pre-reaction complex of the gas-phase protolysis SiH(CH3)(OH)2 + H2O → SiH(OH)3 + CH4, singlet state by ωB97M-V//ωB97X-D3(BJ) (remark: not checked against measurements) -> ΔH(298 K) relative to separated reactants -26.3 kJ/mol